{"compound": "non-crystalline InGaZnO4", "system": "Zn atom (bonded to 3 O; to 4 O without the defect; 3.97 Å from the defect) at interstitial H (charge -1; as a hydroxyl; nearest metals Ga at 2.3 Å, In at 2.4 Å, Ga at 2.4 Å, Ga at 2.6 Å and In at 3.0 Å)", "method": "DFT-r2SCAN", "remark": "not checked against measurements; a learned potential made the glass; metals trap two of the electrons, and in HSE06 such forms are almost never as stable as charge +1; includes a lasting rearrangement of the glass; without the cell's charged background, about 0.2 eV higher per unit of positive charge; with the core hole its sign may differ", "initial-state Zn 1s core-level shift (CLS) from the mean Zn binding energy in the defect-free film [eV]": 0.40, "initial-state ΔBE(Zn 1s) vs. the same atom without the defect [eV]": 0.20}